DFT results

Compound  Symmetry  System  Functional  Remark  Result
SnNb2MoS8  P3m1  neutral S vacancy (site 1 of 8), 36-atom cell, from the pure elements  r²SCAN  doubtful: it includes the strain energy of another functional's geometry  energy of formation 2.33 eV
As$_4$Ni$_2$Sr$_2$TaTi  #21  -  GGA-PBEsol  -  compression modulus 76 GPa
LiO$_2$  #14  fluorine dopant on an oxygen site (F$_{O}$) (4-fold site), on 1 of 32 sublattice sites  OFR2  -  maximum site-projected spin moment 0.466 μ_B
Ba$_5$O$_4$  #87  -  r²SCAN  -  cell volume per atom 24.3 A^3/atom
AlGaMgO$_4$  #12  germanium dopant on a gallium site (Ge$_{Ga}$), on 1 of 6 sublattice sites  r2SCAN+D3(BJ)-ATM  -  net spin magnetic moment per cell 1 μ_B; maximum site-projected spin moment 0.239 μ_B
HfMoZr  -  (100)-oriented slab, around 8 angstroms thick, outermost zirconium swapped out for niobium  HISS  -  average DOS within approximately ±0.2 eV of the Fermi level 0.752 states/eV per atom
CdLi$_2$SiTe$_4$  #121  -  GGA-PBEsol  doubtful  orientationally averaged electronic relative permittivity ε$_r$,∞ 7.488; zero-frequency electronic refractive index (directional average) 2.736
BaHf$_2$PbS$_8$Sr$_2$  #38  -  vdW-DF3-opt2  doubtful: it includes the strain energy of another functional's geometry  ΔE$_f$ -1.78 eV per atom
MgPtSn  #189  aluminum dopant on a platinum site (Al$_{Pt}$) (next to 3 Mg and 6 Sn), on 1 of 9 sublattice sites  r2SCAN+rVV10  -  average DOS within approximately ±0.4 eV of the Fermi level 0.312 states/eV per atom
HfO$_4$Sn  #119  -  HSE06  -  theoretical largest E$_g$ near the Fermi energy 4.898 eV; theoretical ε(lowest unoccupied) − ε(highest occupied) 4.898 eV
AlCr  #129  -  r²SCAN  -  theoretical energy band gap 0.00 eV
AlF$_5$V  #71  (001)-oriented surface, 11.3 Å thick film  HSE06  -  average nearest-neighbor distance 1.819 Å; film thickness t from the outermost nuclear positions 11.03 Å; shortest nearest-neighbor distance 1.676 Å